Simulation summary

wurtzite gallium nitride (space group P6₃mc), vacancy on the Ga sublattice complexed with Ge on the Ga site, charge +1, spin 3/2, about C1 symmetry, nucleus: Ga with 4 N at 1.92 to 1.97 Å, 5.18 Å from the atom with the most spin
functional: DD-PBE0 on HSE06 geometries
remark: the ground state is unsure
nuclear quadrupole coupling constant (NQCC) of gallium-69: -9.72 MHz
Voronoi atomic spin population ρ: -0.004 electrons